DFT results

r2SCAN+rVV10 run on InMe3 adsorbed on amorphous Si2N2O with 1.7 NH2, 3.4 OH and 3.4 NH per nm², coverage 0.85 per nm², intact (remark: one small patch, and a learned potential made the glass; the surface is metastable, as it has a lower form) finished: closest bonding distance of adsorbate In to surface O = 2.37 Å, largest change in In-C bond length on adsorption = 0.021 Å
rev-vdW-DF2 run on InMe3 adsorbed on Mo(110), with half a layer of O in threefold hollows (2×1), coverage 0.89 per nm², intact (remark: at best metastable, as a reacted form is lower in r2SCAN+rVV10) finished: closest bonding distance of adsorbate In to surface O = 2.48 Å